Compound, Case, Functional, Remark, Result
Σ31 (651)[-111] symmetric tilt grain boundary in rock-salt TiN, -, PBEsol + Landauer transport, the same calculation in r2SCAN missed its lab check on pure metals' clean boundaries, resistance–area product (RA) 0.681 fΩ m²; mean electron reflectance 46.3 %; Landauer–Büttiker conductance per unit area 0.6789 ×10¹⁵ S/m²
"5-atom Ru cluster on hydroxylated α-Al2O3(0001), with 15.3 bridging OH per nm²", "lowest form found, unreacted with the surface", DFT-PBEsol, the same calculation in r2SCAN+rVV10 missed its lab check; rests on an intact structure that is metastable against reacting with the surface, per-atom dissociation energy of the supported cluster into isolated adatoms 3.49 eV; energy required to detach a single atom from the cluster onto the bare surface as an isolated adatom 4.77 eV